First-principles data

crystal, symmetry, theory, result
Sr2UO4, Pbam, r2SCAN+U, abs(m_spin) on U (SOC) 1.52 Bohr magnetons
BaMnIrAs2, I-4m2, r2SCAN, abs(m_spin) on Mn (SOC) 3.52 Bohr magnetons